Relaxed structures from a DFT study of Cl substituting for Ni at the coincidence interface of NiAl(110) with N-terminated wurtzite AlN(000-1)

They can include metastable forms and reference structures, such as a clean host or a free molecule. Learned potentials proposed many of the starting structures, and made any amorphous part.

A slab (Al98ClN44Ni53, net moment 6.8 μB), relaxed in r2SCAN with the first 38 atoms held:
196
Lattice="0 8.0993 0 -11.4542 0 0 0 0 35.66" pbc="T T F"
N -9.78 0.406 13.835
N -4.585 1.871 13.835
N -7.696 2.583 13.781
N -10.831 3.317 13.76
N -2.509 4.079 13.802
N -5.62 4.825 13.829
N -8.712 5.543 13.826
N -0.382 6.274 13.809
N -3.549 7.023 13.772
N -6.683 7.758 13.758
N -1.451 1.138 13.863
Al -2.155 5.847 14.304
Al -3.206 0.655 14.429
Al -6.334 1.389 14.372
Al -9.443 2.183 14.405
Al -10.458 5.036 14.375
Al -5.301 6.611 14.374
Al -1.115 2.923 14.454
Al -4.247 3.633 14.496
Al -7.349 4.309 14.469
Al -8.4 7.311 14.474
Al -0.059 8.02 14.504
Ni -9.267 3.592 16.743
Ni -6.362 7.704 16.664
Ni -3.523 7.71 16.779
Al -7.821 1.606 16.923
Al -4.938 1.633 16.898
Al -2.098 1.623 16.938
Ni -6.432 3.643 16.889
Ni -0.684 3.629 16.87
Ni -3.584 3.658 16.941
Ni -9.199 7.661 16.92
Al -10.706 1.596 16.952
Al -10.674 5.668 17.004
Al -7.819 5.661 16.959
Al -4.978 5.652 16.973
Al -2.094 5.662 17.019
Ni -0.631 7.693 16.954
N -6.326 1.444 6.545
N -4.242 3.665 6.541
N -10.492 5.133 6.515
N -0.078 8.073 6.5
N -3.202 0.723 6.624
N -9.449 2.193 6.63
N -1.124 2.918 6.63
N -7.367 4.394 6.618
N -2.156 5.873 6.64
N -5.283 6.605 6.552
N -8.406 7.347 6.626
Al -9.85 0.406 6.948
Al -1.402 1.105 6.947
Al -4.622 1.937 6.921
Al -5.57 4.859 6.919
Al -0.351 6.332 6.904
Al -6.605 7.796 6.928
Al -7.655 2.588 6.961
Al -10.818 3.434 6.965
Al -2.546 4.087 6.974
Al -8.8 5.559 6.952
Al -3.589 7.039 6.977
N -9.772 0.4 8.892
N -1.465 1.147 8.892
N -4.56 1.859 8.895
N -7.714 2.622 8.901
N -10.828 3.327 8.909
N -2.482 4.088 8.911
N -5.63 4.804 8.892
N -8.729 5.556 8.896
N -0.418 6.29 8.902
N -3.518 7.028 8.92
N -6.675 7.759 8.903
Al -3.197 0.696 9.441
Al -6.317 1.422 9.38
Al -9.447 2.153 9.433
Al -1.121 2.893 9.438
Al -4.247 3.627 9.395
Al -7.361 4.376 9.434
Al -10.489 5.109 9.389
Al -2.142 5.844 9.442
Al -5.292 6.57 9.381
Al -8.406 7.314 9.43
Al -0.08 8.052 9.394
N -6.322 1.446 11.326
N -9.449 2.172 11.346
N -4.25 3.654 11.337
N -10.48 5.123 11.338
N -5.29 6.594 11.326
N -8.425 7.333 11.349
N -0.082 8.081 11.344
N -3.198 0.718 11.366
N -1.13 2.911 11.352
N -7.366 4.388 11.355
N -2.156 5.861 11.37
Al -6.671 7.783 11.837
Al -9.792 0.42 11.903
Al -1.453 1.159 11.92
Al -4.584 1.901 11.886
Al -7.701 2.623 11.862
Al -10.831 3.36 11.855
Al -2.51 4.093 11.882
Al -5.62 4.838 11.889
Al -8.735 5.574 11.894
Al -0.396 6.315 11.871
Al -3.549 7.052 11.851
Al -4.974 7.698 18.85
Ni -9.242 1.586 18.946
Al -10.671 3.628 18.893
Al -7.84 3.628 18.893
Al -4.98 3.64 18.933
Al -2.097 3.641 18.927
Al -10.671 7.684 18.942
Al -7.792 7.687 18.892
Al -2.119 7.694 18.911
Ni -6.388 1.629 18.95
Ni -3.547 1.633 18.978
Ni -0.672 1.608 18.973
Ni -9.225 5.661 18.996
Ni -6.402 5.65 19.006
Ni -3.559 5.671 18.976
Ni -0.652 5.665 18.975
Ni -9.252 3.633 20.93
Ni -0.657 3.637 20.934
Ni -6.385 7.69 20.916
Ni -3.542 7.69 20.927
Al -10.683 1.612 20.964
Al -7.826 1.61 20.959
Al -4.965 1.614 20.964
Al -2.098 1.614 20.972
Ni -6.405 3.638 20.978
Ni -3.531 3.642 20.976
Al -10.683 5.66 20.987
Al -7.828 5.662 20.998
Al -4.961 5.665 20.988
Al -2.095 5.664 20.98
Ni -9.247 7.686 20.978
Ni -0.669 7.689 20.969
Ni -9.258 1.595 22.979
Ni -6.391 1.612 22.955
Ni -3.534 1.623 22.975
Ni -0.66 1.603 22.988
Al -10.68 3.636 22.979
Al -7.84 3.631 22.992
Al -4.972 3.635 22.998
Al -2.077 3.639 22.992
Ni -6.393 5.643 22.996
Ni -3.525 5.645 22.999
Ni -9.266 5.673 23.03
Ni -0.656 5.67 23.014
Al -10.692 7.684 23.003
Al -7.812 7.684 22.983
Al -4.959 7.684 22.982
Al -2.108 7.683 22.99
Al -10.68 1.639 25.011
Al -7.804 1.607 24.987
Al -4.98 1.618 24.997
Al -2.124 1.612 24.978
Ni -9.237 3.632 25.017
Ni -6.428 3.645 25.048
Ni -3.539 3.647 25.009
Ni -0.637 3.63 25.019
Al -7.809 5.669 25.019
Al -4.974 5.675 25.012
Al -2.103 5.674 25.022
Ni -9.252 7.684 25.021
Ni -6.397 7.692 25.001
Ni -3.538 7.69 25.028
Ni -0.664 7.688 25.043
Al -10.68 5.625 25.067
Ni -9.254 1.578 26.923
Ni -0.71 1.61 26.919
Ni -3.561 1.633 27.027
Ni -6.391 1.654 27.042
Al -4.955 3.667 26.979
Al -2.079 3.665 26.973
Ni -9.177 5.709 27.005
Ni -0.672 5.712 27.017
Al -4.998 7.716 27.017
Al -7.934 3.558 27.132
Ni -10.613 3.661 27.097
Ni -6.418 5.702 27.074
Ni -3.578 5.696 27.064
Al -10.622 7.693 27.076
Al -7.805 7.74 27.095
Al -2.156 7.708 27.098
Al -10.739 1.824 28.818
Ni -6.239 3.714 28.895
Ni -0.794 3.687 28.885
Ni -0.647 7.733 28.892
Al -4.973 1.681 29.042
Ni -3.499 3.67 28.952
Al -10.652 5.526 28.968
Al -2.058 1.648 29.074
Al -7.93 5.4 29.055
Al -4.964 5.669 29.101
Al -2.047 5.708 29.104
Cl -5.083 7.774 30.371

A slab (Al98ClN44Ni53, net moment 6.8 μB), relaxed in r2SCAN with the first 38 atoms held:
196
Lattice="0 8.0993 0 -11.4542 0 0 0 0 35.66" pbc="T T F"
N -9.78 0.406 13.835
N -4.585 1.871 13.835
N -7.696 2.583 13.781
N -10.831 3.317 13.76
N -2.509 4.079 13.802
N -5.62 4.825 13.829
N -8.712 5.543 13.826
N -0.382 6.274 13.809
N -3.549 7.023 13.772
N -6.683 7.758 13.758
N -1.451 1.138 13.863
Al -2.155 5.847 14.304
Al -3.206 0.655 14.429
Al -6.334 1.389 14.372
Al -9.443 2.183 14.405
Al -10.458 5.036 14.375
Al -5.301 6.611 14.374
Al -1.115 2.923 14.454
Al -4.247 3.633 14.496
Al -7.349 4.309 14.469
Al -8.4 7.311 14.474
Al -0.059 8.02 14.504
Ni -9.267 3.592 16.743
Ni -6.362 7.704 16.664
Ni -3.523 7.71 16.779
Al -7.821 1.606 16.923
Al -4.938 1.633 16.898
Al -2.098 1.623 16.938
Ni -6.432 3.643 16.889
Ni -0.684 3.629 16.87
Ni -3.584 3.658 16.941
Ni -9.199 7.661 16.92
Al -10.706 1.596 16.952
Al -10.674 5.668 17.004
Al -7.819 5.661 16.959
Al -4.978 5.652 16.973
Al -2.094 5.662 17.019
Ni -0.631 7.693 16.954
N -6.326 1.444 6.545
N -4.243 3.666 6.542
N -10.491 5.133 6.516
N -0.078 8.073 6.501
N -3.202 0.723 6.623
N -9.449 2.194 6.63
N -1.124 2.918 6.631
N -7.366 4.394 6.619
N -2.156 5.873 6.639
N -5.283 6.605 6.552
N -8.406 7.347 6.625
Al -9.849 0.407 6.948
Al -1.403 1.105 6.947
Al -4.622 1.936 6.921
Al -5.57 4.859 6.92
Al -0.35 6.331 6.904
Al -6.606 7.797 6.928
Al -7.655 2.587 6.962
Al -10.818 3.434 6.966
Al -2.546 4.088 6.974
Al -8.8 5.559 6.952
Al -3.588 7.039 6.976
N -9.772 0.4 8.892
N -1.465 1.147 8.892
N -4.56 1.859 8.894
N -7.714 2.622 8.901
N -10.828 3.327 8.91
N -2.482 4.087 8.912
N -5.63 4.804 8.893
N -8.729 5.556 8.896
N -0.418 6.29 8.902
N -3.518 7.028 8.92
N -6.675 7.759 8.903
Al -3.197 0.696 9.441
Al -6.317 1.422 9.38
Al -9.447 2.153 9.433
Al -1.121 2.892 9.439
Al -4.247 3.627 9.396
Al -7.361 4.376 9.435
Al -10.489 5.109 9.389
Al -2.142 5.844 9.441
Al -5.292 6.57 9.381
Al -8.406 7.315 9.43
Al -0.08 8.052 9.395
N -6.322 1.446 11.326
N -9.449 2.172 11.346
N -4.25 3.654 11.337
N -10.48 5.123 11.338
N -5.29 6.594 11.326
N -8.425 7.333 11.348
N -0.082 8.081 11.345
N -3.198 0.718 11.365
N -1.13 2.911 11.353
N -7.366 4.388 11.355
N -2.156 5.861 11.37
Al -6.671 7.783 11.837
Al -9.792 0.419 11.903
Al -1.453 1.158 11.92
Al -4.584 1.901 11.886
Al -7.701 2.623 11.862
Al -10.831 3.36 11.855
Al -2.51 4.093 11.883
Al -5.62 4.839 11.889
Al -8.735 5.574 11.894
Al -0.396 6.315 11.871
Al -3.549 7.052 11.851
Ni -9.239 1.587 18.946
Ni -6.388 1.63 18.947
Al -10.671 3.629 18.889
Al -7.839 3.629 18.892
Al -4.979 3.642 18.934
Al -2.1 3.642 18.925
Al -10.668 7.685 18.941
Al -7.79 7.687 18.894
Al -4.978 7.699 18.852
Al -2.121 7.695 18.91
Ni -3.55 1.633 18.977
Ni -0.672 1.608 18.972
Ni -6.403 5.65 19.005
Ni -9.224 5.661 19
Ni -3.56 5.672 18.971
Ni -0.651 5.668 18.978
Ni -9.253 3.634 20.922
Ni -0.658 3.639 20.926
Ni -6.386 7.69 20.928
Ni -3.548 7.691 20.923
Al -10.682 1.614 20.959
Al -7.819 1.611 20.959
Al -4.968 1.616 20.967
Al -2.104 1.616 20.968
Ni -6.398 3.641 20.976
Ni -3.535 3.645 20.978
Al -10.682 5.664 20.99
Al -7.826 5.666 21.001
Al -4.964 5.667 20.988
Al -2.096 5.668 20.978
Ni -9.239 7.69 20.979
Ni -0.67 7.693 20.963
Ni -9.258 1.607 22.962
Ni -6.39 1.627 22.975
Ni -3.538 1.619 22.98
Ni -0.662 1.598 22.97
Al -10.691 3.642 22.98
Al -7.84 3.638 22.973
Al -4.956 3.641 23.011
Al -2.08 3.644 22.98
Ni -6.396 5.647 23.009
Ni -9.269 5.679 23.034
Ni -3.525 5.658 22.994
Ni -0.654 5.684 23.017
Al -10.682 7.691 23.001
Al -7.814 7.692 23.003
Al -4.973 7.689 22.978
Al -2.106 7.687 22.988
Al -7.821 1.608 24.985
Al -4.98 1.634 25.009
Al -2.102 1.609 24.964
Al -10.688 1.662 24.995
Ni -9.216 3.634 24.975
Ni -3.471 3.649 25.041
Ni -0.688 3.635 25.003
Ni -6.447 3.652 25.024
Al -7.833 5.678 25.024
Al -4.963 5.667 25.002
Al -2.088 5.681 25.016
Ni -6.392 7.697 25.047
Ni -3.575 7.7 25.005
Ni -0.619 7.693 25.041
Al -10.679 5.614 25.082
Ni -9.271 7.689 25.058
Ni -9.289 1.6 26.924
Ni -0.692 1.568 26.937
Al -4.944 3.661 26.948
Ni -6.44 1.683 27.021
Ni -3.501 1.656 26.959
Ni -10.677 3.678 26.986
Ni -6.417 5.671 26.997
Ni -3.541 5.68 26.994
Ni -0.667 5.777 27.046
Al -2.138 7.71 26.972
Al -7.977 3.576 27.148
Ni -9.189 5.723 27.068
Al -10.62 7.714 27.145
Al -5.025 7.725 27.104
Al -7.816 7.758 27.102
Al -1.894 3.673 27.171
Al -10.794 1.995 28.779
Ni -6.216 3.727 28.861
Ni -3.549 3.677 28.876
Al -10.693 5.333 28.886
Ni -3.518 7.727 28.909
Ni -0.772 7.76 28.897
Al -4.947 1.654 29.019
Al -7.81 5.506 29.011
Al -2.185 1.63 29.083
Al -4.927 5.717 29.102
Al -2.153 5.728 29.094
Cl -10.652 3.516 30.512

A slab (Al98ClN44Ni53, net moment 6.8 μB), relaxed in r2SCAN with the first 38 atoms held:
196
Lattice="0 8.0993 0 -11.4542 0 0 0 0 35.66" pbc="T T F"
N -9.78 0.406 13.835
N -4.585 1.871 13.835
N -7.696 2.583 13.781
N -10.831 3.317 13.76
N -2.509 4.079 13.802
N -5.62 4.825 13.829
N -8.712 5.543 13.826
N -0.382 6.274 13.809
N -3.549 7.023 13.772
N -6.683 7.758 13.758
N -1.451 1.138 13.863
Al -2.155 5.847 14.304
Al -3.206 0.655 14.429
Al -6.334 1.389 14.372
Al -9.443 2.183 14.405
Al -10.458 5.036 14.375
Al -5.301 6.611 14.374
Al -1.115 2.923 14.454
Al -4.247 3.633 14.496
Al -7.349 4.309 14.469
Al -8.4 7.311 14.474
Al -0.059 8.02 14.504
Ni -9.267 3.592 16.743
Ni -6.362 7.704 16.664
Ni -3.523 7.71 16.779
Al -7.821 1.606 16.923
Al -4.938 1.633 16.898
Al -2.098 1.623 16.938
Ni -6.432 3.643 16.889
Ni -0.684 3.629 16.87
Ni -3.584 3.658 16.941
Ni -9.199 7.661 16.92
Al -10.706 1.596 16.952
Al -10.674 5.668 17.004
Al -7.819 5.661 16.959
Al -4.978 5.652 16.973
Al -2.094 5.662 17.019
Ni -0.631 7.693 16.954
N -6.326 1.444 6.546
N -4.243 3.665 6.541
N -10.491 5.133 6.516
N -0.078 8.073 6.5
N -3.202 0.722 6.624
N -9.449 2.194 6.63
N -1.124 2.918 6.631
N -7.367 4.394 6.619
N -2.156 5.873 6.639
N -5.283 6.605 6.552
N -8.406 7.347 6.626
Al -9.85 0.406 6.948
Al -1.403 1.105 6.947
Al -4.621 1.936 6.921
Al -5.57 4.859 6.919
Al -0.35 6.331 6.904
Al -6.606 7.796 6.928
Al -7.655 2.588 6.962
Al -10.818 3.434 6.965
Al -2.547 4.087 6.974
Al -8.801 5.559 6.952
Al -3.589 7.039 6.977
N -9.772 0.4 8.892
N -1.465 1.147 8.892
N -4.56 1.859 8.894
N -7.714 2.622 8.901
N -10.828 3.327 8.91
N -2.481 4.087 8.912
N -5.63 4.804 8.892
N -8.729 5.556 8.896
N -0.418 6.29 8.902
N -3.518 7.028 8.92
N -6.675 7.758 8.904
Al -3.197 0.696 9.44
Al -6.317 1.422 9.38
Al -9.447 2.152 9.433
Al -1.121 2.892 9.439
Al -4.247 3.627 9.395
Al -7.361 4.376 9.434
Al -10.489 5.109 9.389
Al -2.142 5.844 9.442
Al -5.292 6.57 9.381
Al -8.406 7.315 9.431
Al -0.08 8.052 9.394
N -6.322 1.446 11.326
N -9.449 2.172 11.346
N -4.25 3.654 11.337
N -10.48 5.123 11.338
N -5.29 6.594 11.326
N -8.425 7.332 11.349
N -0.082 8.081 11.344
N -3.198 0.718 11.365
N -1.13 2.911 11.353
N -7.366 4.388 11.355
N -2.156 5.861 11.37
Al -6.671 7.782 11.837
Al -9.792 0.419 11.903
Al -1.453 1.158 11.92
Al -4.584 1.901 11.886
Al -7.701 2.623 11.862
Al -10.831 3.36 11.855
Al -2.51 4.093 11.882
Al -5.62 4.838 11.889
Al -8.735 5.573 11.894
Al -0.396 6.315 11.871
Al -3.549 7.052 11.851
Ni -9.24 1.584 18.949
Al -10.668 3.627 18.89
Al -7.839 3.628 18.89
Al -4.982 3.64 18.93
Al -2.098 3.64 18.922
Al -10.67 7.683 18.942
Al -7.79 7.686 18.894
Al -4.975 7.698 18.857
Al -2.12 7.694 18.914
Ni -6.388 1.628 18.952
Ni -3.549 1.631 18.976
Ni -0.671 1.607 18.975
Ni -6.403 5.65 19.003
Ni -9.224 5.661 18.996
Ni -3.56 5.671 18.973
Ni -0.651 5.663 18.977
Ni -9.247 3.635 20.926
Ni -0.657 3.636 20.925
Ni -6.388 7.687 20.933
Ni -3.543 7.691 20.942
Al -10.68 1.612 20.963
Al -7.822 1.61 20.963
Al -4.967 1.612 20.967
Al -2.102 1.613 20.97
Ni -6.403 3.637 20.971
Ni -3.538 3.641 20.959
Al -10.682 5.662 20.985
Al -7.825 5.663 20.998
Al -4.965 5.667 20.986
Al -2.094 5.667 20.976
Ni -9.242 7.69 20.976
Ni -0.668 7.691 20.972
Ni -9.256 1.599 22.976
Ni -6.393 1.613 22.972
Ni -3.538 1.615 22.98
Ni -0.656 1.612 22.977
Al -10.674 3.639 22.971
Al -7.838 3.634 22.986
Al -4.975 3.636 22.99
Al -2.081 3.641 22.966
Ni -6.396 5.649 23.005
Ni -9.266 5.676 23.015
Ni -3.524 5.656 22.983
Ni -0.653 5.669 23.014
Al -10.691 7.686 23.009
Al -7.814 7.686 23.002
Al -4.963 7.686 22.997
Al -2.101 7.685 23.001
Al -10.679 1.639 25.007
Al -7.819 1.602 24.994
Al -4.985 1.618 25.007
Al -2.099 1.601 24.967
Ni -9.225 3.626 25.009
Ni -3.522 3.637 24.963
Ni -0.657 3.634 24.987
Ni -6.443 3.652 25.047
Al -7.83 5.671 25.014
Al -4.961 5.672 24.996
Al -2.094 5.681 25.01
Ni -9.269 7.673 25.038
Al -10.676 5.625 25.071
Ni -6.395 7.693 25.056
Ni -3.539 7.696 25.056
Ni -0.64 7.683 25.069
Ni -9.282 1.539 26.95
Al -4.911 3.65 26.945
Al -2.107 3.658 26.941
Ni -3.505 1.581 26.963
Ni -0.675 1.645 26.952
Ni -6.435 1.673 27.029
Ni -10.634 3.684 26.977
Ni -6.402 5.666 26.998
Ni -3.552 5.728 26.998
Ni -9.187 5.741 27.068
Ni -0.667 5.678 27.062
Al -10.669 7.688 27.134
Al -7.832 7.74 27.103
Al -5.04 7.717 27.105
Al -2.025 7.702 27.103
Al -7.988 3.552 27.176
Al -10.638 2.131 28.766
Ni -6.179 3.707 28.846
Ni -3.52 3.652 28.9
Ni -0.925 3.66 28.921
Al -10.613 5.179 28.883
Ni -3.533 7.72 28.909
Al -4.935 1.632 29.025
Al -7.74 5.491 28.977
Al -2.144 1.605 29.091
Al -4.901 5.698 29.122
Al -2.15 5.716 29.112
Cl -9.237 5.724 30.72

A slab (Al98ClN44Ni53, net moment 6.8 μB), relaxed in r2SCAN with the first 38 atoms held:
196
Lattice="0 8.0993 0 -11.4542 0 0 0 0 35.66" pbc="T T F"
N -9.78 0.406 13.835
N -4.585 1.871 13.835
N -7.696 2.583 13.781
N -10.831 3.317 13.76
N -2.509 4.079 13.802
N -5.62 4.825 13.829
N -8.712 5.543 13.826
N -0.382 6.274 13.809
N -3.549 7.023 13.772
N -6.683 7.758 13.758
N -1.451 1.138 13.863
Al -2.155 5.847 14.304
Al -3.206 0.655 14.429
Al -6.334 1.389 14.372
Al -9.443 2.183 14.405
Al -10.458 5.036 14.375
Al -5.301 6.611 14.374
Al -1.115 2.923 14.454
Al -4.247 3.633 14.496
Al -7.349 4.309 14.469
Al -8.4 7.311 14.474
Al -0.059 8.02 14.504
Ni -9.267 3.592 16.743
Ni -6.362 7.704 16.664
Ni -3.523 7.71 16.779
Al -7.821 1.606 16.923
Al -4.938 1.633 16.898
Al -2.098 1.623 16.938
Ni -6.432 3.643 16.889
Ni -0.684 3.629 16.87
Ni -3.584 3.658 16.941
Ni -9.199 7.661 16.92
Al -10.706 1.596 16.952
Al -10.674 5.668 17.004
Al -7.819 5.661 16.959
Al -4.978 5.652 16.973
Al -2.094 5.662 17.019
Ni -0.631 7.693 16.954
N -6.326 1.444 6.546
N -4.243 3.665 6.541
N -10.491 5.133 6.516
N -0.078 8.073 6.5
N -3.202 0.723 6.624
N -9.449 2.194 6.63
N -1.124 2.918 6.631
N -7.366 4.394 6.619
N -2.156 5.873 6.64
N -5.283 6.606 6.552
N -8.406 7.347 6.626
Al -9.849 0.407 6.948
Al -1.402 1.105 6.947
Al -4.621 1.936 6.921
Al -5.57 4.859 6.919
Al -0.35 6.331 6.904
Al -6.606 7.796 6.928
Al -7.655 2.588 6.962
Al -10.818 3.434 6.965
Al -2.547 4.087 6.974
Al -8.801 5.559 6.953
Al -3.588 7.039 6.977
N -9.772 0.4 8.892
N -1.465 1.147 8.892
N -4.56 1.859 8.895
N -7.714 2.622 8.902
N -10.828 3.327 8.91
N -2.482 4.087 8.912
N -5.63 4.804 8.892
N -8.729 5.556 8.896
N -0.418 6.29 8.902
N -3.518 7.028 8.921
N -6.675 7.759 8.904
Al -3.197 0.696 9.441
Al -6.317 1.422 9.38
Al -9.447 2.153 9.433
Al -1.121 2.893 9.439
Al -4.247 3.627 9.395
Al -7.361 4.376 9.434
Al -10.489 5.109 9.389
Al -2.142 5.844 9.442
Al -5.292 6.57 9.38
Al -8.406 7.315 9.431
Al -0.08 8.052 9.394
N -6.322 1.446 11.326
N -9.449 2.172 11.346
N -4.25 3.654 11.337
N -10.48 5.123 11.338
N -5.29 6.594 11.326
N -8.425 7.333 11.349
N -0.082 8.081 11.344
N -3.198 0.718 11.366
N -1.13 2.911 11.353
N -7.366 4.388 11.355
N -2.156 5.861 11.37
Al -6.671 7.783 11.837
Al -9.792 0.42 11.903
Al -1.453 1.159 11.92
Al -4.584 1.901 11.886
Al -7.701 2.623 11.862
Al -10.831 3.36 11.855
Al -2.51 4.093 11.883
Al -5.62 4.839 11.889
Al -8.735 5.574 11.894
Al -0.396 6.315 11.871
Al -3.549 7.052 11.851
Al -4.974 7.696 18.849
Ni -9.242 1.586 18.944
Ni -6.388 1.625 18.943
Al -10.673 3.628 18.895
Al -7.84 3.627 18.894
Al -4.979 3.64 18.935
Al -2.097 3.641 18.928
Al -10.67 7.683 18.939
Al -7.792 7.684 18.892
Al -2.12 7.693 18.907
Ni -3.546 1.632 18.975
Ni -0.672 1.609 18.972
Ni -6.402 5.645 19.007
Ni -9.225 5.658 18.997
Ni -3.559 5.669 18.978
Ni -0.652 5.664 18.976
Ni -9.253 3.633 20.932
Ni -0.662 3.638 20.947
Ni -6.384 7.686 20.914
Ni -3.539 7.688 20.922
Al -10.687 1.613 20.959
Al -7.825 1.609 20.954
Al -4.964 1.613 20.958
Al -2.097 1.615 20.97
Ni -6.402 3.633 20.981
Ni -3.528 3.639 20.982
Al -10.686 5.659 20.989
Al -7.827 5.662 21.003
Al -4.962 5.663 20.991
Al -2.094 5.664 20.984
Ni -9.249 7.686 20.971
Ni -0.671 7.688 20.954
Ni -6.387 1.625 22.95
Ni -9.266 1.608 22.962
Ni -3.527 1.626 22.965
Ni -0.664 1.607 22.989
Al -10.69 3.64 22.986
Al -7.837 3.64 22.988
Al -4.965 3.642 23.003
Al -2.081 3.643 23.015
Ni -9.276 5.674 23.03
Ni -6.388 5.66 23.015
Ni -3.522 5.652 23.002
Ni -0.658 5.668 23.029
Al -10.688 7.687 22.99
Al -7.817 7.691 22.976
Al -4.96 7.69 22.967
Al -2.105 7.685 22.985
Al -10.675 1.64 25.012
Al -7.82 1.611 24.956
Al -4.968 1.626 24.987
Al -2.124 1.618 24.974
Ni -9.242 3.635 24.997
Ni -6.419 3.646 25.045
Ni -3.561 3.651 25.045
Al -7.82 5.673 25.006
Al -4.972 5.663 25.025
Al -2.106 5.664 25.029
Ni -9.259 7.686 25.022
Ni -6.392 7.703 24.991
Ni -3.561 7.694 25.007
Ni -0.636 7.683 25.011
Ni -0.63 3.634 25.065
Al -10.669 5.624 25.096
Ni -9.238 1.595 26.929
Ni -0.703 1.627 26.917
Ni -6.396 1.623 26.954
Ni -3.563 1.634 27.021
Al -2.112 3.656 27.012
Ni -6.45 5.635 27.036
Ni -0.674 5.677 27.038
Al -5.017 7.68 27.036
Al -2.093 7.689 26.962
Al -7.912 3.573 27.093
Al -5.034 3.643 27.106
Ni -10.579 3.659 27.127
Ni -9.131 5.694 27.055
Ni -3.594 5.653 27.071
Al -10.622 7.686 27.101
Al -7.807 7.758 27.058
Al -10.753 1.791 28.819
Ni -0.783 3.678 28.897
Ni -3.445 7.711 28.879
Ni -0.731 7.708 28.878
Al -4.998 1.456 28.967
Ni -3.492 3.708 28.984
Al -10.637 5.529 28.965
Al -2.076 1.628 29.108
Al -7.797 5.711 29.062
Al -5.017 5.854 29.083
Al -2.094 5.699 29.181
Cl -5.04 2.871 30.666
